DFT results

Within DFT (r2SCAN), an O atom (bonded to 3 In and 1 Zn; 3.14 Å from the defect) at an O vacancy (charge 0; the missing O was bonded to 1 In and 2 Zn; nearest metals In at 1.7 Å, Zn at 1.7 Å, Zn at 2.6 Å, In at 3.5 Å and In at 3.6 Å) in amorphous In-Zn oxide (In:Zn = 5:1) (remark: not checked against measurements; a learned potential made the glass; with the core hole its sign may differ) is found to have an O 1s BE shift (initial state only) vs. mean O BE of the defect-free film of 0.18 eV and an O 1s binding energy shift without final-state effects, relative to the same atom in the absence of the defect of -0.09 eV.
Within RPBE//r2SCAN+rVV10, the etch step *Hf + *OH + HBr(g) → *Hf-Br + H2O(g) (HBr turning OH into H2O; once the site has reacted with 1 HBr) on clean monoclinic HfO$_2$(001) surface (1.06 nm² surface cell) (remark: not checked against measurements; the reference surface relaxed to a lower form; the surface is metastable, as it has a lower form) is found to have an adsorption energy before reaction (negative if bound) of -0.01 eV, an energy change of reaction, separated reactants to products after desorption of -0.11 eV, a ΔE$_{rxn}$ (separated reactants → adsorbed products, before desorption) of -0.18 eV and a product desorption energy of 0.08 eV.
Within transition-state theory on optB88-vdW//r2SCAN+rVV10, H2 adsorbed on amorphous Si3N4 with 4.3 NH2 and 4.3 NH per nm², carrying the product of N-H* + Mo(NMe2)4 → N-Mo(NMe2)3* + HNMe2 (1.16 nm² surface unit cell, gas-phase pressure of 10 Pa) (remark: not checked against measurements; one patch of a glass that a learned potential made; the reference surface relaxed to a lower form; the slab has a lower form) is found to have a log₁₀ of the equilibrium fractional surface coverage of the undissociated molecule at 250 °C, reactions excluded of -11.3.
the gas-phase reaction AsH2(NH2) → AsH2 + NH2 was studied in ωB97M-V//PBE0-D3(BJ) (remark: not checked against measurements), where its bond dissociation enthalpy at 298 K equals 267.2 kJ mol⁻¹, its G(products) − G(reactants) at 298 K and 1 bar equals 223 kJ mol⁻¹, its G(products) − G(reactants) at 500 K and 1 bar equals 193 kJ mol⁻¹ and its G(products) − G(reactants) at 700 K and 1 bar equals 164 kJ mol⁻¹.